First-principles data

| Compound | Symmetry | Case | Theory | Result |
|---|---|---|---|---|
| monoclinic Ba2SiSe4 | P21/m, no. 11 | - | a photovoltaic cell's simulation (drift-diffusion, with HSE06's gap and AMSET on r2SCAN's bands) | cell efficiency under the lamp 0 % |
| chalcopyrite BeGeP2 | - | - | a photovoltaic cell's simulation (drift-diffusion, with HSE06's gap and AMSET on r2SCAN's bands) | cell efficiency under the lamp 1.14 %; fill factor under the lamp 67 %; short-circuit current per watt under the lamp 38 mA/W; open-circuit voltage under the lamp 0.45 V |
| hexagonal BaZnOSe | P63mc, no. 186 | - | a photovoltaic cell's simulation (drift-diffusion, with HSE06's gap and AMSET on r2SCAN's bands) | cell efficiency under the lamp 0.233 %; fill factor under the lamp 84 %; short-circuit current per watt under the lamp 1 mA/W; open-circuit voltage under the lamp 1.84 V |
| ScGeSe3 | R-3 | light: lamp, lifetime: 1, gap: HSE06, bands: semilocal | a photovoltaic cell's simulation (drift-diffusion, with HSE06's gap and AMSET on r2SCAN's bands) | cell efficiency under the lamp 12.15 %; open-circuit voltage under the lamp 0.77 V; short-circuit current per watt under the lamp 206 mA/W; fill factor under the lamp 77 % |
| Rb2SiAs2 | Ibam | - | a photovoltaic cell's simulation (drift-diffusion, with HSE06's gap and AMSET on r2SCAN's bands) | cell efficiency under the lamp 5.93 %; fill factor under the lamp 74 %; short-circuit current per watt under the lamp 119 mA/W; open-circuit voltage under the lamp 0.67 V |
| orthorhombic Sc2TeSe2 | Fddd, no. 70 | light: lamp, lifetime: 1, gap: HSE06, bands: semilocal | a photovoltaic cell's simulation (drift-diffusion, with HSE06's gap and AMSET on r2SCAN's bands) | cell efficiency under the lamp 0 % |
| Cd5TeSe4 | I-4 | light: lamp, lifetime: 1, gap: HSE06, bands: semilocal | a photovoltaic cell's simulation (drift-diffusion, with HSE06's gap and AMSET on r2SCAN's bands) | cell efficiency under the lamp 14.6 %; open-circuit voltage under the lamp 0.45 V; short-circuit current per watt under the lamp 473 mA/W; fill factor under the lamp 68 % |
| ThSe2Br2 | P-1 | - | a photovoltaic cell's simulation (drift-diffusion, with HSE06's gap and AMSET on r2SCAN's bands) | cell efficiency under the lamp 0.96 %; fill factor under the lamp 71 %; short-circuit current per watt under the lamp 9 mA/W; open-circuit voltage under the lamp 1.52 V |
| monoclinic BeGeAsP | Cc, no. 9 | - | a photovoltaic cell's simulation (drift-diffusion, with HSE06's gap and AMSET on r2SCAN's bands) | cell efficiency under the lamp 2.35 %; fill factor under the lamp 58 %; short-circuit current per watt under the lamp 144 mA/W; open-circuit voltage under the lamp 0.28 V |
| zinc-blende CdTe | F-43m | - | a photovoltaic cell's simulation (drift-diffusion, with HSE06's gap and AMSET on r2SCAN's bands) | cell efficiency under the lamp 15.5 %; fill factor under the lamp 69 %; short-circuit current per watt under the lamp 470 mA/W; open-circuit voltage under the lamp 0.48 V |
| orthorhombic Cd2ZnSe3 | Imm2, no. 44 | - | a photovoltaic cell's simulation (drift-diffusion, with HSE06's gap and AMSET on r2SCAN's bands) | cell efficiency under the lamp 25.6 %; fill factor under the lamp 76 %; short-circuit current per watt under the lamp 460 mA/W; open-circuit voltage under the lamp 0.73 V |
| Hg2BeTe3 | Imm2 | light: lamp, lifetime: 1, gap: HSE06, bands: semilocal | a photovoltaic cell's simulation (drift-diffusion, with HSE06's gap and AMSET on r2SCAN's bands) | cell efficiency under the lamp 0.684 %; open-circuit voltage under the lamp 0.05 V; short-circuit current per watt under the lamp 421 mA/W; fill factor under the lamp 31 % |